With r2SCAN+D3(BJ)-ATM, we obtain for BaSrZr2O6 (I-42m) a volume of 14.3 Å³/atom.

Calculations on CoAsO₄ (C2/m) (+2.4% biaxial (100) strain at constant perpendicular cell length) with HSE06+D3(BJ) yield a lowest optical phonon at the zone centre (negative if imaginary) of 239.8 cm⁻¹.

With HSE06, we obtain for scandium gallium nitride (Sc₃GaN₄) (Cmmm) (-1.5% biaxial (010) strain at constant perpendicular cell length) a calculated smallest direct gap of 1.537 eV.

Calculations on ScTiNi4Al2 (P4/mmm) with r2SCAN+rVV10 yield a formation energy of -0.64 eV/atom.